{"compound": "Al2 Ni1 Pt1 Zr8", "space_group": "P422, tetragonal", "method": "SevenNet-l3i5 (machine-learned potential)", "Γ-point frequency of the computational cell's topmost phonon branch [1/cm]": 346.2}
{"compound": "Pb3 S2 Sn1 Te2", "space_group": "Cm, monoclinic", "method": "MACE-MPA-0 (machine-learned potential)", "Γ-point frequency of the computational cell's topmost phonon branch [1/cm]": 176.4}
{"compound": "Al1 B2 Cu2", "space_group": "Cmmm, orthorhombic", "method": "PET-OMat-S (machine-learned potential)", "Γ-point frequency of the computational cell's topmost phonon branch [1/cm]": 1082}
{"compound": "Au1 Pb1 Sn1 Sr1", "space_group": "Amm2, orthorhombic", "system": "1 + 1 superlattice", "method": "PET-OMAD-S (machine-learned potential)", "Γ-point frequency of the computational cell's topmost phonon branch [1/cm]": 168.4}
{"compound": "Ga1 In1 O8 V2", "space_group": "P2, monoclinic", "system": "1 + 1 superlattice", "method": "PET-MAD-S 1.6 (machine-learned potential)", "Γ-point frequency of the computational cell's topmost phonon branch [1/cm]": 818.4}
{"compound": "IrCd4", "space_group": "Ccce", "method": "PET-OMat-S (machine-learned potential)", "Γ-point frequency of the computational cell's topmost phonon branch [1/cm]": 170.2}
{"compound": "Ga1 O4 V1", "space_group": "P2/c, monoclinic", "method": "PET-MAD-S 1.6 (machine-learned potential)", "Γ-point frequency of the computational cell's topmost phonon branch [1/cm]": 821.2}
{"compound": "C2 Cr1 Hf1", "space_group": "I4_1/amd, tetragonal", "method": "SevenNet-l3i5 (machine-learned potential)", "Γ-point frequency of the computational cell's topmost phonon branch [1/cm]": 658.0}
{"compound": "Ca1 Mg1 O6 Sn2", "space_group": "Amm2, orthorhombic", "system": "1 + 1 superlattice", "method": "DFT-PBEsol", "Γ-point frequency of the computational cell's topmost phonon branch [1/cm]": 666.7}
{"compound": "Te1 Ti3", "space_group": "Cmcm, orthorhombic", "method": "PET-OMAD-S (machine-learned potential)", "Γ-point frequency of the computational cell's topmost phonon branch [1/cm]": 287.5}
{"compound": "InAlNSb", "space_group": "P-4m2", "method": "PET-OMat-S (machine-learned potential)", "Γ-point frequency of the computational cell's topmost phonon branch [1/cm]": 771.0}
{"compound": "Cd4 Co1 Cu3", "space_group": "P4/mmm, tetragonal", "method": "DFT-PBEsol", "Γ-point frequency of the computational cell's topmost phonon branch [1/cm]": 200.4}
{"compound": "Ag2 As1 Bi1 Sr2", "space_group": "P3m1, trigonal", "method": "PET-MAD-S 1.6 (machine-learned potential)", "Γ-point frequency of the computational cell's topmost phonon branch [1/cm]": 164.8}
{"compound": "Ge1 S1 Se1", "space_group": "C2/m, monoclinic", "method": "PET-OMat-S+D3(BJ) (machine-learned potential)", "Γ-point frequency of the computational cell's topmost phonon branch [1/cm]": 414.7}
{"compound": "NbPd", "space_group": "P4/nmm", "method": "DFT-PBEsol", "Γ-point frequency of the computational cell's topmost phonon branch [1/cm]": 233.8}
{"compound": "Ge2 Ni1", "space_group": "Fm-3m, cubic", "method": "DFT-PBEsol", "Γ-point frequency of the computational cell's topmost phonon branch [1/cm]": 208.4, "Poisson's ratio (Voigt–Reuss–Hill average)": 0.371, "polycrystalline longitudinal sound velocity [km/s]": 4.792, "aggregate shear-wave velocity VS [km/s]": 2.169, "Debye temperature ΘD from the average sound velocity [K]": 294.2}